DFT results

Q: What does optB88-vdW//rev-vdW-DF2 give for the reaction SiH3Cl* → SiH2Cl* + H* on Si-terminated Mo3Si(110) precovered with 5.9 I per nm² (1.35 nm² cell) (remark: not checked against measurements)?
A: The reaction energy relative to isolated adsorbed species, without coadsorbate interactions is 0.77 eV.

Task: estimate the HSE06 on r2SCAN geometries result for a Zn atom (bonded to 3 O; 3.20 Å from the defect) at an O vacancy holding one H (charge -1; as H on metal; the missing O was bonded to 1 In and 3 Zn; nearest metals Zn at 1.9 Å, Zn at 2.1 Å, In at 2.3 Å, Zn at 2.4 Å and Zn at 2.8 Å) in a-InZnO (In:Zn = 1:2) (remark: such values missed their lab check; a learned potential made the glass; it may ionize in a larger cell; metals trap two of the electrons, and in HSE06 such forms are almost never as stable as charge +1).
Answer: ⁶⁷Zn C_Q 52.2 MHz

Task: estimate the LAK on r2SCAN geometries result for a Ga atom (bonded to 4 O; 2.80 Å from the defect) at interstitial H (charge -1; as a hydroxyl; nearest metals In at 2.7 Å, Zn at 2.7 Å, Ga at 2.8 Å, Zn at 2.8 Å and Zn at 3.3 Å) in amorphous oxide with a metal composition of In:Ga:Zn = 5:1:6 (remark: such values missed their lab check; a learned potential made the glass; it may ionize in a larger cell; metals trap two of the electrons, and in HSE06 such forms are almost never as stable as charge +1).
Answer: ⁷¹Ga C_Q 17.7 MHz

Task: estimate the DFT (r2SCAN) result for the 12 non-hydroxyl O atoms (those within 4 Å of the defect) at interstitial H (charge +1; as a hydroxyl; nearest metals In at 2.6 Å, In at 2.6 Å, In at 2.6 Å, In at 2.7 Å and In at 2.8 Å) in non-crystalline In2O3 (remark: not checked against measurements; a learned potential made the glass; without the cell's charged background, about 0.2 eV higher per unit of positive charge).
Answer: average O 1s XPS binding-energy shift (initial-state approximation, referenced to the same atoms without the defect) 0.12 eV

Q: What does ωB97M-V/SMD//B3LYP-D4 give for INT2 of the aqueous acid hydrolysis of the Si–O bond in the Si(OH)2F–OSi(OH)3 cluster (SiO2 model) with H3O⁺ (1 further explicit water, etchant at 1 mol/L, associative path; at this point: adduct)?
A: The WBI of the Si–O bond to the leaving group is 0.36, the intrinsic atomic orbital partial charge on the central silicon atom is 1.97 e and the net atomic charge of the leaving O from IAO population analysis is -0.82 e.

Task: estimate the rev-vdW-DF2 result for the elementary step Al(CH3)2Cl* → Al(CH3)Cl* + CH3* on NiAl(110) (Al/Ni termination) precovered with 7.5 CH3 per nm² (surface cell area 0.94 nm²) (remark: the layer has a lower arrangement that the search missed; the barrier may be far too high, as the path may not begin at the reactant's lowest pose; the saddle has no imaginary mode on a rigid slab; the layer rearranges into a higher form than its reference, and a lower one may exist).
Answer: dTS(Al-C), breaking bond 3.09 angstrom, q_ads(TS), net Bader charge -0.15 e and ZPE correction to Ea,fwd 0.02 eV

Q: What does r2SCAN ΔSCF on r2SCAN+rVV10 geometries give for a surface Zr atom (bonded to 6 O, and to O of the adsorbate; 1.1 Å below the adsorbate-free surface's top heavy atom; one of 3 alike) beside reacted Ti(OiPr)4 (split into C9H21O3Ti (on O and Zr) and C3H7O (on Zr)) on pristine (-111) facet of m-ZrO2 (θ = 0.56 nm⁻²) (remark: its lab check passed, but had no case like this; its calibration, in a metal, may not carry over; other products may be lower; less sure for a transition metal in a compound)?
A: The Zr 3d5/2 core ionization energy (relative to the vacuum level of the surface with no adsorbate, calibrated using one experimental peak) is 186.69 eV.

Task: estimate the r2SCAN on HSE06 geometries result for a B vacancy next to a substitutional C impurity at the B site in h-boron nitride (q=0, S=1, approx. Cs, expt. lattice) (remark: not fully relaxed).
Answer: sum of B atomic spin populations 0.02 electrons, sum of C atomic spin populations -0.01 electrons and sum of N atomic spin populations 1.99 electrons

Q: What does harmonic transition-state theory on optB88-vdW//rev-vdW-DF2 give for hydrogen loss from adsorbed CH3NH2 (CH3NH2* → CH2NH2* + H*) on the Mo/Si-terminated (110) slab of tetragonal MoSi2 (remark: the same calculation in rev-vdW-DF2 missed its lab check on barriers)?
A: The log10 of the forward rate constant in s⁻¹ at 200 °C is -2.8, the log10 of the forward rate constant in s⁻¹ at 300 °C is -0.2, the log10 of the forward rate constant in s⁻¹ at 400 °C is 1.6, the log10 of the site-normalized backward rate constant in s⁻¹ at unit coverages, 300 °C is 3.0 and the log10 of the reactive sticking coefficient at 300 °C is -5.5.

Task: estimate the r2SCAN-D4//ωB97X-D3(BJ) result for the gas-phase ion-pair formation e⁻ + MnCp(CO)2(N2) → Mn(CO)2(N2)⁺ + Cp⁻ + e⁻ (remark: not checked against measurements).
Answer: thermochemical threshold at 0 K 9.78 eV

Q: What does optB88-vdW//rev-vdW-DF2 give for the reaction Ni(tmeda)Cl2* + SiI3* → Ni(tmeda)Cl* + SiClI3* on Ni/Si-terminated NiSi(010) (axes b < a < c) (tmeda: tetramethylethylenediamine) (remark: the same calculation in rev-vdW-DF2 missed its lab check; an adsorbate has partly split; the surface itself rearranges; a reactant or product has no intact minimum; further bonds break past the saddle)?
A: The activation energy relative to the separately adsorbed reactants is 0.62 eV.

Task: estimate the B3LYP-D4/C-PCM result for TS1 for Hf-O cleavage of Hf(OH)3-OHf(OH)3 (HfO2 cluster model) by aqueous F⁻ (2 further explicit waters, etchant at 1 mol/L, a path on which the metal first binds the new group; at this point: Hf-F forms).
Answer: hafnium–oxygen separation along the bond to the leaving group 2.020 angstrom, unsigned wavenumber of the imaginary mode 98 1/cm, internuclear distance of the nascent Hf–F bond 2.870 angstrom and forming bond–leaving group bond angle 77 deg

Q: What does DFT (PBEsol) give for the band of the skeletal bend at CH bonded to two C and Ir (mixed with the antisymmetric Ir-C stretch of CH bonded to two C and Ir; the lower in wavenumber of 2 such; one mode per cell) at the reacting site after the step O-H* + Ir(EtCp)(cod) → O-Ir(cod)* + EtCpH (cod = 1,5-cyclooctadiene) on α-cristobalite SiO2(101) surface with 4.9 single silanol groups per nm² (cell area 1.6 nm²) (remark: not checked against measurements; another conformer than in r2SCAN+rVV10; the product may have lower forms)?
A: The surface-normal component of the infrared intensity per cell is 0.0 km/mol.

Q: What does DFT (PBEsol) give for the band of the bend of OH bonded to Ga (mixed with the bend of OH bonded to two Zn; one mode per cell) at the reacting site before the step O-H* + O-SiH2(NEt2)* → (O)2SiH2* + HNEt2 (earlier: SiH2(NEt2)2 binds at O-H and loses NEt2 as HNEt2) on InGaZnO4 (amorphous, surface OH: 6.9 nm⁻²) (cell area 1.2 nm²) (remark: not checked against measurements; one small patch, and a learned potential made the glass; rough, from few k-points)?
A: The IR intensity per cell summed over both in-plane directions is 86 km/mol.

Task: estimate the PBEsol ΔSCF on HSE06 geometries result for a Ga atom (bonded to 3 N at 1.87 to 1.89 Å and 1 H at 1.95 Å; bonded to the added H; 3.3 Å into the GaN from the interface at the N face (000-1) of GaN) at interstitial H (charge +1; 5.2 Å into the GaN from the interface at the N face (000-1) of GaN) in a stack of Si3N4 on the polar planes of GaN (remark: atoms' shifts narrowly missed their lab check; one small model of the interface).
Answer: Ga 2p chemical shift relative to the same atom in the absence of the defect 1.17 eV, initial-state component of the Ga 2p CLS vs. the same atom in the defect-free cell 1.28 eV and final-state contribution to the Ga 2p core-level shift relative to the same atom without the defect -0.11 eV

Q: What does DFT (r2SCAN) give for the 12 O atoms (those within 4 Å of the defect) at interstitial H (charge -1; as H on metal; nearest metals Zn at 1.7 Å, Ga at 1.7 Å, Ga at 2.8 Å, Ga at 3.0 Å and Ga at 3.4 Å) in a-GaZnO (Ga:Zn = 2:1) (remark: not checked against measurements; a learned potential made the glass; usually not the lowest form at this charge; without the cell's charged background, about 0.2 eV higher per unit of positive charge)?
A: The average O 1s XPS binding-energy shift (initial-state approximation, referenced to the same atoms without the defect) is -0.12 eV.

Q: What does r2SCAN on HSE06 geometries give for a Ga vacancy next to a substitutional Sn impurity at the Ga site in zinc-blende gallium monoarsenide (charge 0, spin 1, about Cs symmetry, nucleus: As with 3 Ga at 2.44 to 2.46 Å, 3.71 Å from the atom with the most spin, mean of 2 alike) (remark: probably depends on the cell's size; rough, as it's sensitive to the k-mesh)?
A: The ⁷⁵As nuclear quadrupole coupling constant is 29.8 MHz.

Task: estimate the hybrid DFT (HSE06) result for a N vacancy next to a substitutional Y impurity at the Al site in wurtzite aluminium nitride (space group P63mc) (charge -2, spin 1/2, about Cs symmetry, nucleus: N with 4 Al at 1.88 to 1.90 Å, 6.43 Å from the atom with the most spin, mean of 2 alike).
Answer: local p-channel spin population (PAW-sphere projection) 0.002 electrons

Task: estimate the r2SCAN+rVV10 result for an antiparallel bilayer of CdI2-type ZnBr2 on SnSe2 sliding from AbC AcB to AbC BaC stacking (stacking listed bottom to top, anions in uppercase, layers strained to a common in-plane lattice constant) (remark: not checked against measurements; rough, as the fitted sliding curve is poor).
Answer: sliding barrier out of AbC AcB stacking 13.73 meV per unit cell, interlayer sliding barrier per area (AbC AcB start) 1.111 meV/Å^2 and sliding barrier out of AbC BaC stacking 11.90 meV per unit cell

Q: What does HSE06+D3(BJ) give for an O vacancy near the interface of amorphous SiO2 on one-layer MoS2 (6.5 Å from interface 2 in a-SiO2, coordinated by 2 Si) (remark: one site in one model; a metastable level; a nearby site is lower; a lower state of another sort isn't counted; includes a wider rearrangement of the stack; not converged with the cell's size; this method missed its lab check; includes rebonding)?
A: The ΔQ (+2/+1) is 16.6 amu^½ Å.

Task: estimate the r2SCAN ΔSCF on r2SCAN+rVV10 geometries result for an N atom (in C6H19N3OTa; bonded to 2 C and Ta) of the adsorbed product of the step O-Ta(NMe2)4* + H2O → O-Ta(NMe2)3(OH)* + HNMe2 (earlier: Ta(NMe2)5 binds at O-H and loses NMe2 as HNMe2) on La2O3(0001) (hexagonal, hydroxylated, 10.0 OH/nm²) (θ = 0.83 nm⁻²) (remark: not checked against measurements; one of several forms of this termination; the surface is metastable, as it has a lower form; the product may have lower forms).
Answer: ΔBE_initial(N 1s) vs. N bonded to 2 C and Ta in gas-phase Ta(NMe2)5, 5-atom mean -1.26 eV

Task: estimate the RPBE ΔSCF on r2SCAN+rVV10 geometries result for a surface Si atom (bonded to 2 Si and 4 Ti, and to Si of the adsorbate; 0.1 Å above the adsorbate-free surface's top heavy atom) beside intact adsorbed Si(OEt)4 on pristine C54 TiSi2(001) (θ = 0.64 nm⁻²) (remark: its lab check passed, but had no case like this; the thin slab distorts; the surface is metastable, as it has a lower form).
Answer: Si 2p3/2 core-level binding energy relative to EF (calibrated against one experimental peak) 99.16 eV and Si 2p3/2 binding energy shift relative to the substrate peak 0.08 eV

Q: What does RPBE//r2SCAN+rVV10 give for the reaction I(g) → I(surface) on initially bare ZrN(100), after adsorbing 2.4 I per nm² (0.84 nm² cell) (remark: not checked against measurements)?
A: The average reaction energy from zero to this coverage is -2.95 eV.

Task: estimate the r2SCAN with HSE06 band edges result for interstitial W in tetragonal magnesium difluoride (remark: a lower state may be missing; an unsure finite-size correction; a charge may not be stable).
Answer: zero-phonon line for hole capture in charge state +2 5.82 eV, Franck–Condon shift for hole capture at charge +2 3.06 eV, mean energy of the phonons coupled to hole capture by a centre of charge +2 47 meV, classical barrier for nonradiative hole capture in charge state +2 0.62 eV and luminescence band width at 300 K for capture of a hole by the defect with charge +2 1.05 eV